HSE predicts that N substituting for O in Li4TaNb3O12 (space group R3) (Wyckoff position 9b at (0.01, 0.38, 0.97)) has a (2+/3+) charge transition level above the VBM of 2.07 eV and a (2+/3+) charge transition level below the CBM of 3.03 eV.
r2SCAN with HSE06 band edges predicts that interstitial H in Bi10Mo3O24 (space group C2) has a (0/+) charge transition level above the VBM of 2.72 eV and a (0/+) charge transition level below the CBM of 1.09 eV.
r2SCAN with HSE06 band edges predicts that a Si-on-N antisite defect in orthorhombic BeSiN2 (Wyckoff position 4a (0.08, 0.62, 0.37)) (remark: further charges may be stable) has a (2+/3+) charge transition level above the VBM of 1.75 eV, a (2+/3+) charge transition level below the CBM of 4.75 eV, a (+/2+) charge transition level above the VBM of 2.32 eV, a (+/2+) charge transition level below the CBM of 4.18 eV, a (0/+) charge transition level above the VBM of 2.72 eV and a (0/+) charge transition level below the CBM of 3.78 eV.
DD-RSH-CAM predicts that N substituting for O in tetragonal YOF has a (2+/3+) charge transition level above the VBM of 2.68 eV, a (2+/3+) charge transition level below the CBM of 5.73 eV, a (-/0) charge transition level above the VBM of 3.63 eV and a (-/0) charge transition level below the CBM of 4.78 eV.
r2SCAN+rVV10 with HSE06 band edges gives Br substituting for Se in GaSe2 (space group P1) (Wyckoff position 1a (0.5, 0.89, 0.24)) a (-/+) charge transition level above the VBM of 0.93 eV and a (-/+) charge transition level below the CBM of 0.68 eV.
r2SCAN with HSE06 band edges predicts that a missing Ge atom in ZnBeGe2N4 (space group I-4) (2d site at (0, 0.5, 0.75)) (remark: further charges may be stable) has a (0/+) charge transition level above the VBM of 1.78 eV, a (0/+) charge transition level below the CBM of 2.05 eV, a (-/0) charge transition level above the VBM of 2.00 eV, a (-/0) charge transition level below the CBM of 1.83 eV, a (2-/-) charge transition level above the VBM of 2.45 eV and a (2-/-) charge transition level below the CBM of 1.38 eV.
r2SCAN with HSE06 band edges gives Cl substituting for O in ZrO2 (space group P4_2/nmc) (remark: further charges may be stable) a (0/+) charge transition level above the VBM of 5.18 eV and a (0/+) charge transition level below the CBM of 0.52 eV.
HSE predicts that an As-on-Al antisite defect in Al5As3S3 (space group Pmm2) (Wyckoff position 1a (0, 0, 0)) (remark: further charges may be stable) has a (+/2+) charge transition level above the VBM of 0.57 eV, a (+/2+) charge transition level below the CBM of 1.74 eV, a (0/+) charge transition level above the VBM of 1.10 eV and a (0/+) charge transition level below the CBM of 1.21 eV.
HSE predicts that Cr substituting for Cu in chalcopyrite CuBS2 has a (0/+) charge transition level above the VBM of 1.15 eV and a (0/+) charge transition level below the CBM of 1.62 eV.
r2SCAN+rVV10 with HSE06 band edges gives Mn on Zn's site in ZnBeTe2 (space group Pmn21) a (-/0) charge transition level above the VBM of 2.52 eV and a (-/0) charge transition level below the CBM of 0.10 eV.
HSE predicts that a missing O atom in NbVO5 (space group Pnma) (Wyckoff position 4a (0, 0, 0)) (remark: further charges may be stable; The perfect crystal gains by a distortion that a defect or a carrier set off in another calculation, so it is probably unstable at 0 K, and these numbers are for the undistorted form) has a (+/2+) charge transition level above the VBM of 3.08 eV and a (+/2+) charge transition level below the CBM of 0.18 eV.
HSE gives Zr substituting for Y in zircon-type YAsO4 a (-/+) charge transition level above the VBM of 4.74 eV and a (-/+) charge transition level below the CBM of 1.37 eV.
DD-RSH-CAM predicts that a missing O atom in Ba3(BO3)P (space group P6_3/mmc) (remark: further charges may be stable) has a (+/2+) charge transition level above the VBM of 0.63 eV, a (+/2+) charge transition level below the CBM of 2.25 eV, a (0/+) charge transition level above the VBM of 1.31 eV and a (0/+) charge transition level below the CBM of 1.57 eV.
HSE gives a missing N atom in BaSiN2 (space group Cmce) (site (0, 0.1, 0.42), multiplicity 8, Wyckoff letter f) a (-/0) charge transition level above the VBM of 3.08 eV and a (-/0) charge transition level below the CBM of 1.04 eV.
r2SCAN with HSE06 band edges gives C substituting for O in SrAl4O7 (space group C2/c) (site (0.19, 0.45, 0.1), multiplicity 8, Wyckoff letter f) a (3+/4+) charge transition level above the VBM of 1.17 eV, a (3+/4+) charge transition level below the CBM of 4.38 eV, a (2+/3+) charge transition level above the VBM of 1.23 eV, a (2+/3+) charge transition level below the CBM of 4.31 eV, a (+/2+) charge transition level above the VBM of 2.33 eV and a (+/2+) charge transition level below the CBM of 3.21 eV.
r2SCAN with HSE06 band edges predicts that interstitial Ag in AgBi3O2(PO4)2 (space group P1) has a (0/+) charge transition level above the VBM of 2.44 eV, a (0/+) charge transition level below the CBM of 1.28 eV, a (-/0) charge transition level above the VBM of 2.49 eV and a (-/0) charge transition level below the CBM of 1.23 eV.
r2SCAN with HSE06 band edges gives interstitial Mg in CaMgSe2 (space group R-3m) (remark: further charges may be stable) a (+/2+) charge transition level above the VBM of 2.53 eV, a (+/2+) charge transition level below the CBM of 0.84 eV, a (0/+) charge transition level above the VBM of 3.27 eV and a (0/+) charge transition level below the CBM of 0.09 eV.
HSE predicts that Ni on Mg's site in La2MgGeO6 (space group R-3) has a (2-/-) charge transition level above the VBM of 5.35 eV and a (2-/-) charge transition level below the CBM of 0.64 eV.
r2SCAN with HSE06 band edges predicts that a missing O atom in Mg6ZrO8 (space group Fm-3m) (site multiplicity 24, Wyckoff letter e, coordinates 0.24 0 0) (remark: The perfect crystal gains by a distortion that a defect or a carrier set off in another calculation, so it is probably unstable at 0 K, and these numbers are for the undistorted form) has a (+/2+) charge transition level above the VBM of 2.90 eV, a (+/2+) charge transition level below the CBM of 3.31 eV, a (0/+) charge transition level above the VBM of 4.09 eV, a (0/+) charge transition level below the CBM of 2.13 eV, a (-/0) charge transition level above the VBM of 5.78 eV and a (-/0) charge transition level below the CBM of 0.43 eV.
r2SCAN with HSE06 band edges gives In on Sn's site in MgSn2O3 (space group Pnma) (site 4c at 0.27 0.25 0.5) (remark: further charges may be stable) a (-/0) charge transition level above the VBM of 0.43 eV and a (-/0) charge transition level below the CBM of 1.19 eV.
r2SCAN with HSE06 band edges predicts that Zr substituting for La in La3CuSiS7 (space group P6_3) (remark: further charges may be stable) has a (0/+) charge transition level above the VBM of 1.99 eV and a (0/+) charge transition level below the CBM of 0.68 eV.
r2SCAN with HSE06 band edges predicts that As substituting for Ge in GeS2 (space group I-42d) has a (0/+) charge transition level above the VBM of 1.82 eV, a (0/+) charge transition level below the CBM of 1.88 eV, a (-/0) charge transition level above the VBM of 1.98 eV and a (-/0) charge transition level below the CBM of 1.72 eV.
DD-RSH-CAM predicts that a missing S atom in Li3BS3 (space group Pnma) has a (2-/-) charge transition level above the VBM of 5.05 eV and a (2-/-) charge transition level below the CBM of 0.41 eV.
r2SCAN with HSE06 band edges predicts that La substituting for Sr in Sr3WO6 (space group R-3) (remark: further charges may be stable) has a (0/+) charge transition level above the VBM of 3.75 eV and a (0/+) charge transition level below the CBM of 0.98 eV.